DFT results

At the ωB97M-V//PBE0-D3(BJ) level, the gas-phase reaction Hf(iPr)(OMe)3 → Hf(OMe)3 + iPr (remark: not checked against measurements) shows a reaction Gibbs energy, Δ_rG, at T = 700 K and p = 1 bar of 143 kJ/mol.
According to ωB97M-V//PBE0-D3(BJ), the gas-phase reaction W(CO)5(NCMe) → W(CO)5 + MeCN (NCMe: acetonitrile) (remark: this method missed its lab check) has a reaction Gibbs energy, Δ_rG, at T = 700 K and p = 1 bar of 32 kJ/mol.